Calculated properties

formula; space group; functional; remark; alloy formation enthalpy from the Cmmm parent compounds SnPtO4 and GePtO4 [meV/atom]
SnGePt2O8; Immm; GGA-PBEsol; doubtful: the cell and its end members may not have kept one structure; 13.38